Calculated properties

| Formula | Symmetry | Case | Theory | ¹⁴N NQCC [MHz] | ∫(ρ↑ − ρ↓) dV over the atom's Voronoi cell [electrons] |
|---|---|---|---|---|---|
| beta-silicon nitride | - | Mg-O pair (Mg_Si–O_N), charge +1, spin 1, on the N site with 3 Si at a mean 1.74 Å, about C1 symmetry, nucleus: N with 3 Si at 1.74 to 1.77 Å, 2.84 Å from the atom with the most spin | r2SCAN on HSE06 geometries | -1.23 | 0.112 |
| wurtzite AlN | P63mc | B on Al's site next to a vacancy of Al, charge 0, spin 3/2, about C1 symmetry, nucleus: N with 3 Al at 1.86 to 1.88 Å, 3.76 Å from the atom with the most spin | r2SCAN on HSE06 geometries | 4.40 | 0.661 |